Computed values

Compound  Space group  System  Functional  Remark  Result
Pt2Al3  P-3m1  at 16 GPa  DFT (LDA)  -  density of states within about 0.2 eV of the Fermi level 0.160 states/eV per atom
wurtzite zinc selenide  -  -1.2% biaxial strain parallel to (10-10)  PET-OMAD-S (machine-learned potential)  -  lowest optical phonon at the zone centre (negative if imaginary) 50.53 cm⁻¹
monoclinic CoPdRu2Si8  P2/m  -  DFT-PBE  doubtful: it includes the strain energy of another functional's geometry  formation energy -0.3 eV per atom
tetragonal BaMo2O6Sr  P4/mmm  under biaxial strain of +2% in the (110) plane, other dimensions fixed  DFT-PBEsol  doubtful  density of states within about 0.2 eV of the Fermi level 0.376 states/eV per atom; energy relative to the unstrained cell 13.15 meV/atom
Ge2TeS2Se  -  sheet  DFT-PBEsol  doubtful  work function 5.3 eV
GeSiO4  Cmmm  on the lattice of SnSiO4  GW (G0W0@PBEsol)  -  computed smallest direct gap 3.071 eV
hexagonal Mo2N3Nb  P-6  with the lattice vectors of Ta2NbN3  DFT (r2SCAN)  -  density of states within about 0.2 eV of the Fermi level 0.802 states/eV per atom
trigonal AlAuSn2  P-3m1  -  PET-MAD-S 1.6 (machine-learned potential)  -  shear modulus (Hill average) 22.72 GPa; Young's modulus (Hill average) 61.47 GPa; elastic constant C11 97.25 GPa; elastic constant C12 54.52 GPa; elastic constant C13 52.71 GPa; elastic constant C33 112.7 GPa